Computed values

polar orthorhombic ZrO2 (space group 29) with cation-site Ga at 6.25% and compensating O vacancies on 1.56% of the O sublattice, (001) epitaxial film, biaxial strain of +1%, alloy modelled by one Zr30Ga2O63 SQS, spatially uniform switching by oxygen transit through the metal planes, via Pbcm
functional: r2SCAN+rVV10
remark: this method missed its lab check; real films switch at far lower fields
intrinsic coercive field for forward switching, from the steepest slope of the energy path: 15.3 MV/cm
backward intrinsic coercive field (maximum-slope estimate from the switching path): 13.2 MV/cm

vapor-phase ligand metathesis of ZrF4 with GeH4 giving ZrHF3 and GeH3F
functional: ωB97M-V//ωB97X-D3(BJ)
remark: not checked against measurements
enthalpy of reaction at 298 K: 163.7 kJ mol⁻¹
ΔGr at 1 bar and 100 °C: 154.3 kJ mol⁻¹
ΔGr at 1 bar and 200 °C: 151.8 kJ mol⁻¹
ΔGr at 1 bar and 300 °C: 149.2 kJ mol⁻¹
ΔGr at 1 bar and 400 °C: 146.6 kJ mol⁻¹

sinoite (disilicon dinitride oxide), iron replacing silicon (FeSi), total magnetic moment 4 μB for q = 0 and 5 μB for q = -1
functional: DD-r2SCAN
total mass-weighted distortion ΔQ (0/-1): 1.14 amu^½ Å
peak atomic displacement for the 0/-1 charge-state pair: 0.10 Å

diamond cubic silicon, tin-carbon pair (Sn(Si)–C(i)), total magnetic moment 0 μB for q = 0 and 1 μB for q = -1
functional: r2SCAN meta-GGA
remark: such barriers missed their lab check, and real ones can be far lower
classical e⁻ capture barrier (CCD curve crossing, q_initial = 0): 0.01 eV
activation barrier for capture of an electron at charge 0, Marcus model: 0.01 eV
Marcus-theory energy barrier to hole capture, initial charge -1: 1.52 eV

reaction Si2H6* → 2 SiH3* on Ni-terminated δ-Ni2Si(100) (axes b < a < c) precovered with 13.4 Si per nm², cell cross-section 1.05 nm^2
functional: optB88-vdW//rev-vdW-DF2
remark: not checked against measurements; the surface itself rearranges
reaction energy with each species adsorbed separately: -1.33 eV

reaction Cu(hfac)(cod)* → Cu(cyclo[CH2CH2CHCHCH2CHCHCH])(hfac)* + H* on Al-terminated θ-CuAl2(001) precovered with 3.8 C2H5 per nm², 1.83 nm² cell, cod: 1,5-cyclooctadiene, hfac: hexafluoroacetylacetonate
functional: harmonic transition-state theory on RPBE//rev-vdW-DF2
remark: the surface itself rearranges; the layer rearranges into a higher form than its reference, and a lower one may exist; may be too fast, as any rise to the separated fragments isn't counted
log10 of the probability of reaction per impinging gas molecule at 300 °C, provided the layer does not block it: -29.5

single Pd adatom at a type-A step edge (square microfacet) of Ti(0001)
functional: DFT (PBEsol)
remark: the same calculation in r2SCAN+rVV10 missed its lab check on barriers; the program warned about an electronic state
Ea for step descent by exchange (initial state at the upper step edge): 0.489 eV
ES barrier for descent by exchange, E_saddle(step) − E_saddle(terrace): 0.342 eV

aqueous-phase scission of the titanium–oxygen bond in Ti(OH)3-OTi(OH)3 (a molecular model for TiO2) by the H2PO4⁻ ion, alternative path (not the lowest found) with the incoming ligand adding to the metal first, 3 extra explicit waters, 1 M etchant
functional: ωB97M-V/C-PCM//B3LYP-D4
remark: this method missed its lab check; the metal has fewer neighbors than in many solids, so may react far more easily than its film; the metal may hold too few waters; ωB97M-V's barriers on metals are below measured ones; forms with a further bridge, which can be much lower, were left out
Gibbs free energy barrier at 25 °C (largest rise from the reactants or any preceding minimum): 60.9 kJ mol⁻¹

the gas-phase silylation VOCl3 + SiH2Cl2 → VO(SiHCl2)Cl2 + HCl
functional: ωB97M-V//ωB97X-D3(BJ)
remark: not checked against measurements
activation enthalpy at 298 K relative to the separated reactants on the singlet surface: 155.6 kJ mol⁻¹

IGZO in P2/m, tungsten replacing indium (WIn), Ga and Zn ordered in rows, charge +2, spin 1/2, on the In site with 6 O at a mean 2.19 Å, about Ci symmetry, nucleus: W with 6 O at 1.92 to 2.04 Å, part of the defect and with the most spin
functional: r2SCAN on HSE06 geometries
remark: transition-metal guests' couplings missed their lab check; sensitive to the k-mesh; the orbital term is left out, and may be large; the isotropic part lacks core polarization; in a test radical the isotropic part was over 25% off the all-electron value
¹⁸³W anisotropic HFCC (A∥ − A_iso)/2: -27.3 MHz

bare cubic TaN(100), distorted, C atom (bonded to 3 H and C) of intact adsorbed BuSH, coverage 0.65 per nm²
functional: RPBE ΔSCF on r2SCAN+rVV10 geometries
remark: its lab check passed, but had no case like this; the thin slab distorts; the surface is metastable, as it has a lower form; the slab is probably too thin, so it may be 0.4 eV off; the hole is probably overscreened in this small cell
EB(C 1s) (EF = 0, calibrated to one experimental line): 285.88 eV

silicon carbide in F-43m, Fe_Si at the Si core of the 90° Shockley partial dislocation, Burgers vector 1/6⟨112⟩, line along ⟨110⟩, glide plane (111), core structure: glide set, with the double-period reconstruction, one defect per 12.3 Å of line
functional: r2SCAN meta-GGA
remark: this method missed its lab check in Si
defect–dislocation binding energy at midgap EF, q = 0 at the core and q = -1 in the bulk, positive for attraction: 1.86 eV
defect–dislocation binding energy for q = +2, positive for attraction: 2.23 eV
defect–dislocation binding energy for q = +1, positive for attraction: 1.96 eV
defect–dislocation binding energy for q = 0, positive for attraction: 1.79 eV
defect–dislocation binding energy for q = -1, positive for attraction: 1.13 eV